When a neutral In atom on Ga's site in clean GaAs(001)-c(4×4)β, strained by +3.0% in its plane (1.35 nm² cell) is calculated with HSE06-D3(BJ)//r2SCAN+rVV10 (remark: r2SCAN+rVV10 missed its lab check), the E_seg (atomic layer 9 → 3, negative = favorable) is -0.26 eV, the segregation energy E(atomic layer 5) − E(atomic layer 9) is -0.05 eV and the subsurface segregation energy from the ninth to the seventh atomic plane (negative if favourable) is -0.06 eV.